AlGa5AsSb5 (No. 6), boron dopant on a gallium site (site 5 of 5), 1 in every 20 substituted; r2SCAN+SOC (remark: doubtful: it includes the strain energy of another functional's geometry); substitution energy E_sub 2.27 eV
CrIr5 intermetallic (No. 123), (110) surface plane, slab thickness = 5.7 Å; optB88-vdW; net magnetic moment μ 0.35 μB per atom
RbCdInCl6 (rubidium cadmium indium chloride) (No. 149), (11-20) surface plane, slab thickness = 6.7 Å; r2SCAN meta-GGA; calculated minimum direct energy gap 3.932 eV
TiTa intermetallic (No. 65), (100) surface plane, slab thickness = 9.3 Å; HSE12; calculated E_gap 0.00 eV
Ru2PtCuAl2 intermetallic (No. 65); DFT-LDA (remark: doubtful: it includes the strain energy of another functional's geometry); formation energy from the elements -0.46 eV per atom
K2SrZn2S4 (C2/m), (010) surface, 8.0 Å film; HSE06 hybrid DFT; calculated E_gap 2.35 eV
Ca2CdI6 (calcium cadmium iodide) (No. 162), freestanding sheet, 4-layer; DFT-LDA; reciprocal of the direction-averaged inverse hole effective mass 6.022 m_e
Nb3Al2C (niobium aluminum carbide) (No. 213), oxygen dopant on a carbon site, 1 in every 4 substituted; HSE06 hybrid DFT (remark: doubtful: it includes the strain energy of another functional's geometry); substitution energy E_sub -2.41 eV
BaAuGa (P213), (001) surface, 10.4 Å film; DFT (PBEsol); electronic density of states near the Fermi level (within about 0.2 eV) 0.607 states/eV per atom
Ti6CBi2 (No. 139), (101) surface plane, slab thickness = 4.8 Å; DFT (PBEsol); WF 4.03 eV
Ge6SiC (P1), neutral C vacancy, 32-atom cell, from the pure elements; HSE06 hybrid DFT (remark: doubtful: it includes the strain energy of another functional's geometry); formation enthalpy -1.03 eV
Hf5ZrFe2 (Cm); r2SCAN meta-GGA; ρ 11.84 g/cm3; cell length a 10.84 angstrom; unit-cell parameter b 3.222 angstrom; cell length c 8.819 angstrom
Y7Pt2Se2 (Imm2), (010) surface, 15.1 Å film; HSE12; WF 3.66 eV
scheelite ZrGeO4, lanthanum dopant on a zirconium site, 1 in every 4 substituted; DFT (PBEsol); total spin moment per cell 1 μB; largest local spin magnetic moment μ_spin 0.121 μB
MgHfZn2 intermetallic (No. 225), (110) surface plane, slab thickness = 4.6 Å; PET-OMat-S (machine-learned potential); specific surface energy 0.98 J/m²
high-pressure clinoenstatite (MgSiO3) (No. 15), chromium dopant on a silicon site, 1 in every 8 substituted; HSE06 hybrid DFT; cell length a 9.434 angstrom; unit-cell parameter b 8.868 angstrom; cell length c 5.036 angstrom; mean dopant-site bond length (CN = 4) 1.764 angstrom; relative change in volume per atom 0.877 %